formula  functional  remark  result
gaseous Al(C2H5)2Cl  PBE0-D3(BJ)  -  electric dipole moment 2.15 D; HOMO energy -7.33 eV; calculated HOMO-LUMO gap (E<sub>LUMO</sub> − E<sub>HOMO</sub>) 6.65 eV; ZPVE 343.1 kJ/mol; standard molar entropy at 298 K 403 J/(mol K)
the gas-phase dissociative electron attachment e⁻ + RhCl(NH2) → Rh(NH2) + Cl⁻  B2GP-PLYP-D3(BJ)//ωB97X-D3(BJ)  not checked against measurements; a ground state's spin is unsure  E<sub>th</sub> (thermochemical, 0 K) -0.08 eV